Y4AsP2Sb (Cmmm) | r2SCAN | P–neighbour distance averaged over the 6 closest atoms: 2.929 Å
Sc4SbP2S (Cmmm) | r2SCAN | P–neighbour distance averaged over the 6 closest atoms: 2.718 Å
monoclinic Ba$_{8}$Ag$_{2}$AsP (C2/m, monoclinic) | r2SCAN | P–neighbour distance averaged over the 6 closest atoms: 3.190 Å | As–neighbour distance averaged over the 6 closest atoms: 3.246 Å
orthorhombic Cs$_{2}$Rb$_{2}$Na$_{8}$As$_{3}$P (Fmm2, orthorhombic) | HSE06 | P–neighbour distance averaged over the 6 closest atoms: 2.953 Å